Dy3Cu6Sn5 (Immm), (011) surface by DFT (r2SCAN) → r2SCAN E_ads(H₂O, molecular) -0.98 eV
ordered Mg₀.₂₅Cd₀.₂₅Zn₀.₅Te (I-42m) by HSE06+D3 → theoretical smallest direct band-gap energy Eg,dir 2.37 eV, theoretical SOC-corrected band gap 2.07 eV, mass density 5.37 g/cm3, energy relative to the most stable decomposition products 32 meV/atom
MnGe₂I₆ (P-31m) by r²SCAN+U+rVV10 → G-modulus 10 GPa, Young's modulus (Y) 26 GPa
MnCo8 (I4/mmm), dilute Hg solute by DFT (r2SCAN) → solution energy of Hg 1.39 eV, enthalpy of solution of Hg at saturation 1.39 eV, change in crystal volume on incorporating a single mercury impurity 6.1 Å^3
AlTmS₃ (Ama2) by HSE06+D3 → average volume per atom 23.5 A^3/atom
GaZnNi₂ (Fm-3m) by DFT (r2SCAN) → energy cost of the most favourable interchange of two atoms of different species 0.11 eV
Al₅Cu₆ (Cmm2), (1 3 2) facet by DFT (r2SCAN) → surface energy γ 1.31 J/m²
Ti3Si2 (P4/mbm) by r²SCAN+rVV10 → theoretical energy band gap 0.00 eV
CdMg₂Se₃ (I-4m2) by r²SCAN+rVV10 → net magnetization 0.00 μB per atom
Fe₁₅CrP₆₄ (C2) by DFT (r2SCAN) (remark: the magnetic order is undecided) → largest site-resolved magnetic moment 1.74 Bohr magnetons, net magnetization 0.02 T, energy by which FM order is favored over the best competing order 0.0 meV per magnetic atom
Fe₅Ge (P-3m1) by r²SCAN+rVV10 → net magnetization 2.14 μB per atom
GaNbGe (Fdd2), (1 1 0) facet by DFT (r2SCAN) (remark: on (110), with the saddle 0.21 eV below the gas) → energy barrier for dissociating gaseous H₂ on the surface (r²SCAN) 0 eV
In₇Ba₆O₁₆ (I-43d), (1 0 0) facet by DFT (r2SCAN) (remark: on the BaO2 side of (100), nearest to O) → kinetic barrier to dissociation of surface-bound CH₄ with the r2SCAN meta-GGA 0.90 eV, energy barrier for dissociating gaseous CH₄ on the surface (r²SCAN) 0.665 eV, r2SCAN saddle-point energy for CH₄ dissociation 0.66 eV
cotunnite-type barium fluoride by r²SCAN+rVV10 → bulk elastic modulus 66 GPa; vs expt.: bulk modulus 51 GPa (PbCl2 type)
VCuK₂Se₄ (Fddd) by hybrid DFT (HSE06) → theoretical smallest direct band-gap energy Eg,dir 2.10 eV, theoretical SOC-corrected band gap 1.91 eV
brucite-type manganese hydroxide by r²SCAN+U+rVV10 → ΔHf -1.47 eV per atom; vs expt.: formation enthalpy -698.7 kJ/mol (single crystal, 298 K)